{"formula": "single Rh adatom on hydroxylated monoclinic HfO2(-111), with 2.3 terminal OH and 2.3 bridging OH per nm²", "case": "unreacted with the surface", "xc": "rev-vdW-DF2", "remark": "the same calculation in r2SCAN+rVV10 missed its lab check; may include a change of the surface itself", "binding energy against the free atom (positive if bound) [eV]": 3.05}